- Bi2Te3, sheet: rev-vdW-DF2 (remark: doubtful: it includes the strain energy of another functional's geometry) formation energy -0.17 eV/atom